## ZrO₂:(Sc,Cl) in the polar Pca2₁ phase, 6.25% cation-site Sc and 3.12% anion-site Cl, stress-free, one quasi-random Zr30Sc2O62Cl2 cell, single domain, axis 1 the long one and 3 along the polarization as counted from fluorite
r2SCAN+rVV10 results
clamped-ion piezoelectric coefficient e33: 0.60 C/m²
e33 − e33^(0), with e33^(0) the clamped-ion term: -2.44 C/m²
clamped-ion elastic constant C33: 403 GPa

## HfO₂:(Si,Ce) in the polar Pca2₁ phase, on 3.12% and 3.12% of cation sites respectively, stress-free, one quasi-random Hf30SiCeO64 cell, single domain, axis 1 the long one and 3 along the polarization as counted from fluorite
r2SCAN+rVV10 results
clamped-ion piezoelectric coefficient e33: 0.59 C/m²
e33 − e33^(0), with e33^(0) the clamped-ion term: -2.16 C/m²
clamped-ion elastic constant C33: 455 GPa